DFT results

DD-RSH-CAM run on rutile MgF2 in P42/mnm, interstitial P finished: distance from the P atom to its nearest neighbour, Mg (charge -3) = 2.37 Å